Computed values

- monoclinic intermetallic Mo16AgAu in C2/m: DFT-PBEsol cell volume per atom 16 Å³ per atom
- tetragonal intermetallic Pd2AuTl in P4_2/mmc: WC average DOS within approximately ±0.4 eV of the Fermi level 0.377 states/eV per atom
- monoclinic Cu2ZnGeS2Te2 in C2, -1.2% isotropic strain within the (001) plane: SevenNet-l3i5+D3(BJ) (machine-learned potential) strain energy 1.591 meV atom⁻¹, average in-plane stress (tensile positive) -0.955 GPa
- tetragonal plutonium platinum silicide (PuPt2Si2) in P4/nmm: DFT-r2SCAN (remark: not the ground state) cell volume per atom 18 Å³ per atom
- orthorhombic tantalum(V) nitride in Cmcm, +3% uniaxial deformation along [001], cell otherwise fixed: DFT-r2SCAN directional harmonic mean hole mass ⟨1/m_h*⟩⁻¹ 0.559 m_e, strain energy 13.77 meV atom⁻¹, longitudinal stress in uniaxial tension (+) or compression (−) 11.44 GPa
- rhombohedral Hf3Ti2C2N3 in R3m: DFT-r2SCAN average DOS within approximately ±0.2 eV of the Fermi level 0.252 states/eV per atom
- rhombohedral yttrium gallium aluminum nitride (Y3Ga2Al2N7) in R3m: DFT-HSE06 cell volume per atom 11 Å³ per atom
- tetragonal intermetallic TaPd8 in I4/mmm: GFN1-xTB (tight binding) C44 58.99 GPa, polycrystalline Poisson's ratio ν (Hill average) 0.372, longitudinal wave speed c_L in a polycrystal 4.241 km s⁻¹, transverse sound velocity v_t of the polycrystalline aggregate 1.914 km s⁻¹, θ_D^el 259.8 K
- cubic germanium selenide in F-43m: r2SCAN+rVV10 theoretical bandgap energy 0.0 eV; vs observed: GeSe (orthorhombic, Pnma): band gap = 1.1 eV (indirect)
- tetragonal intermetallic Ru5Co3PtNi in P4mm, with the lattice vectors of Fe5Co3PtNi: LDA (VWN) net magnetic moment μ 0.3 Bohr magnetons per atom
- trigonal intermetallic AgAuNiSn in P3m1, P = 5 GPa: DFT (LDA) (remark: doubtful) average Fermi velocity 5.875 10⁵ m/s
- trigonal Bi2Te2ICl in P3m1: PBEsol+D3 (remark: doubtful: it includes the strain energy of another functional's geometry) heat of formation -0.5 eV per atom
- orthorhombic tungsten ruthenium iridium oxide (WRuIr2O8) in Cmm2: DFT-PBEsol heat of formation -1.2 eV per atom
- triclinic vanadium selenide (V3Se4) in P-1, +1.5% uniaxial strain parallel to [100]: DFT-r2SCAN average DOS within approximately ±0.4 eV of the Fermi level 0.467 states/eV per atom, highest spin magnetic moment among all atomic sites 2.009 μB
- tetragonal AlSb2GaN4 in I-4: TASK average DOS within approximately ±0.2 eV of the Fermi level 0.206 states/eV per atom
- Au6Sn5 in C2/c, +0.75% biaxial strain in the (001) plane: DFT-r2SCAN cell volume per atom 23 Å³ per atom
- cubic manganese osmium silicide (Mn2OsSi) in F-43m: PBEsol+DMFT theoretical bandgap energy 0.0 eV
- orthorhombic Rb2K2Pb2SnSi in Amm2: vdW-DF-cx average DOS within approximately ±0.2 eV of the Fermi level 0.699 states/eV per atom
- rhombohedral CsICl6 in R-3: DFT-r2SCAN heat of formation -0.8 eV per atom
- tetragonal intermetallic Co3GaAl2 in I4/mmm, ordered, space group I4/mmm, 56% unlike pairs: DFT-PBEsol heat of formation -0.5 eV per atom
- tetragonal ZrTiGe2Se2 in P4mm: HSE12 theoretical bandgap energy 0.0 eV
- hexagonal hafnium ruthenium germanide (HfRuGe) in P-6m2: revTPSS cell volume per atom 16 Å³ per atom
- trigonal intermetallic IrCu4Ag in P3m1, +3% uniaxial strain parallel to [11-20]: DFT-PBEsol theoretical bandgap energy 0.0 eV
- hexagonal intermetallic LaZnIn in P6_3mc: DFT-r2SCAN length of lattice vector a 4.773 Å, lattice constant c 7.842 Å, crystallographic density D_x 6.849 g/cm^3, mean nearest-neighbour distance 2.937 Å
- trigonal Sb3TeS2 in P-3m1: HSE06+D3(BJ) theoretical bandgap energy 0.4 eV
- orthorhombic Cd2BiPO6 in Cmc2_1: DFT (LDA) (remark: doubtful) directional harmonic mean hole mass ⟨1/m_h*⟩⁻¹ 2.486 m_e
- tetragonal intermetallic Os4Ni5 in I4/mmm: r2SCAN+rVV10 cell volume per atom 12 Å³ per atom
- Y3Ni4As4 in Immm: DFT-PBEsol (remark: without LO-TO splitting) ω_max(Γ) 346 cm-1
- cubic manganese mercury selenide (MnHg3Se4) in P-43m, -0.5% isotropic strain within the (111) plane: HSEsol net magnetic moment μ 0.6 Bohr magnetons per atom
- CuZrP2 in P4/nmm: DFT (LDA) heat of formation -0.9 eV per atom
- cubic strontium gold germanide (Sr2Au6Ge) in Fm-3m: PET-MAD-S 1.6 (machine-learned potential) bulk modulus 73 GPa
- tetragonal Li2SrGeSe4 in I-42m, P = 1.5 GPa: SCAN m_e* 0.38 m_e